With PBEsol ΔSCF on r2SCAN+rVV10 geometries, we obtain for a surface Hf atom (bonded to 4 F and 4 O; 2.2 Å below the adsorbate-free surface's top heavy atom) beside intact adsorbed H2O on fluorinated (-111) face of monoclinic-phase HfO2 carrying 18.3 fluorine atoms per square nanometer (0.76 nm⁻² coverage) (remark: its lab check passed, but had no case like this; the surface is metastable, as it has a lower form; its calibration, in a metal, may not carry over; a bond of the surface opens; less sure for a transition metal in a compound) a Hf 4f7/2 binding energy (referenced to the vacuum level of the adsorbate-free surface, calibrated to one measured line) of 24.38 eV.
With r2SCAN meta-GGA, we obtain for InGaZnO4 (space group R3m) doped with 3.1×10²¹ cm⁻³ Br on 6.25% of the O sites (crystal with Ga and Zn in separate layers, periodic array of neutral dopants, site beside 1 Ga and 3 Zn, at the undoped r2SCAN lattice, a competing form, moved to the site beside 1 Zn and 3 In, site symmetry 3m) (remark: not checked against measurements) an energy referenced to the most stable defect geometry with local symmetry 3m of 0.43 eV, an average Br nearest-neighbor distance of 2.503 angstrom, a min. NN distance of Br of 2.257 angstrom, a longest Br nearest-neighbor bond length of 2.585 angstrom and a Br off-centering distance of 0.34 angstrom.
With HSE06 ΔSCF on r2SCAN+rVV10 geometries, we obtain for a C atom (in C2H5Zn; bonded to 3 H and C) of the adsorbed product of the step Si-H* + ZnEt2 → Si-ZnEt* + C2H6 on Si0.5Ge0.5(100)-(2×1) slab whose dimer atoms each carry one H (0.82 nm⁻² coverage) (remark: not checked against measurements; one random arrangement of the alloy; the product may have lower forms) a ΔBE(C 1s) relative to the C bonded to 3 H and C in gaseous diethylzinc of -1.12 eV.
With r2SCAN meta-GGA, we obtain for an In atom (bonded to 6 O; 3.60 Å from the defect) at an O vacancy holding one H (charge +1; as H on metal; the missing O was bonded to 3 In and 1 Zn; nearest metals Zn at 1.8 Å, In at 2.2 Å, In at 2.3 Å, In at 2.8 Å and In at 2.9 Å) in non-crystalline In-Zn oxide of metal composition In:Zn = 1:1 (remark: not checked against measurements; a learned potential made the glass; without the cell's charged background, about 0.2 eV higher per unit of positive charge; with the core hole its sign may differ) an In 1s binding energy shift without final-state effects, relative to the In average in the defect-free film of 0.08 eV and an initial-state In 1s core-level shift (CLS) from the same atom's binding energy in the pristine structure of -0.05 eV.
Calculations on Ru on C's site in C (Fd-3m) (charge +1, spin 1/2, about D2d symmetry, nucleus: Ru with 12 C at 1.82 to 2.58 Å, part of the defect and with the most spin) with PBEsol on HSE06 geometries (remark: another electronic state than HSE06's; not a gapped ground state in this method) yield a Voronoi atomic spin population ρ of 0.314 electrons.
With optB86b-vdW on r2SCAN geometries, we obtain for the point defect W_Al in vanadium aluminum carbide (#194) (remark: not checked against measurements) a solution energy of W relative to bulk W and bulk Al of 1.34 eV.
With r2SCAN meta-GGA, we obtain for interstitial oxygen near the interface between amorphous Al2O3 and the underlying amorphous SiO2 (amorphous SiO2 layer, 5.5 Å away from interface 1, bonded to 2 silicon atom(s) when the charge is +1 and 2 when it is -2) (remark: one site in one model; includes a wider rearrangement of the stack; the defect moves or rebonds away from this site; not converged with the cell's size; its depth differs with its charge; the same calculation in HSE06 missed its lab check) a thermodynamic transition level ε(0/-2) relative to the valence band maximum of amorphous Al2O3 of 0.70 eV.
Calculations on yttrium-doped P6₃mc GaN with 1.39% substitution on the gallium sublattice (6.1×10²⁰ dopant atoms/cm³) (neutral dopants arranged periodically, cell fixed to the undoped r2SCAN cell) with r2SCAN meta-GGA (remark: not checked against measurements) yield an average relative lattice constant change expected on relaxing the supercell of 0.229 %, a c-axis lattice strain upon cell relaxation of 0.156 %, a fractional change in lattice spacing normal to c if the supercell were relaxed of 0.265 %, a lattice strain Δa/a_0 normalised by the number of dopant atoms per unit volume of 3.75 Å^3 and a calculated bandgap variation arising from impurity-induced lattice strain alone of -0.042 eV.
Calculations on Mn substituted for Si in the [1-10]-tilt Σ9 (221) symmetric grain boundary of fluorite CoSi2 (energetically preferred site, 1.27 nm² of boundary area per solute atom) with r2SCAN meta-GGA yield a nearest Si neighbor distance of the Mn solute of 2.39 angstrom, a nearest Co neighbor distance of the Mn solute of 2.60 angstrom, a net Bader charge of the Mn solute of 0.58 e, a Hirshfeld-projected local moment on the Mn impurity atom of 2.63 μB and an atomic volume of the Mn solute (Voronoi) of 12.2 Å^3.
With transition-state theory on HSE06-D3(BJ)//r2SCAN+rVV10 with a ωB97M-V cluster correction, we obtain for the reaction O-SiI3* + NH3 → O-SiI2(NH2)* + HI (co-reactant's ligand exchange; following O-H* + SiI4 → O-SiI3* + HI; the grafted Si is bonded to one O of the surface) on (101)-oriented alpha-cristobalite SiO2 with a silanol number of 4.9 OH/nm2 (all single silanols) (simulation cell of area 1.63 nm²) (remark: r2SCAN+rVV10 missed its lab check on barriers) a log10 of the number of barrier crossings per second per free site from the gas at 1 Torr and 100 °C of 3.0, a log10 of the number of barrier crossings per second per free site from the gas at 1 Torr and 200 °C of 3.0, a log10 of the number of barrier crossings per second per free site from the gas at 1 Torr and 300 °C of 3.0, a log10 of the number of barrier crossings per second per free site from the gas at 1 Torr and 400 °C of 3.1, a base-10 log of the elementary-step rate constant, in s⁻¹, from the adsorbed initial state at 100 °C of 6.6 and a base-10 log of the elementary-step rate constant, in s⁻¹, from the adsorbed initial state at 200 °C of 8.3.
Calculations on N on O's site next to N on O's site in rutile SnO2 (P42/mnm) (charge +2, spin 1, about C1 symmetry, nucleus: Sn with 5 O at 2.01 to 2.06 Å and 1 N at 2.34 Å, 2.34 Å from the atom with the most spin) with HSE06 hybrid DFT (remark: the isotropic part lacks core polarization) yield an isotropic ¹¹⁹Sn hyperfine coupling constant A_iso of -225 MHz and an anisotropic part (A∥ − a)/2 of the ¹¹⁹Sn hyperfine interaction of -21.2 MHz.
Calculations on the Cl_O-S_O complex in beta-gallium(III) oxide (charge +1, on the O site with 3 Ga at 1.84 to 1.94 Å, atom: S with 3 Ga at 2.18 to 2.29 Å and 2 O at 2.81 Å, part of the defect) with r2SCAN meta-GGA yield a ground-state partial charge on sulfur from Bader analysis of -0.95 e.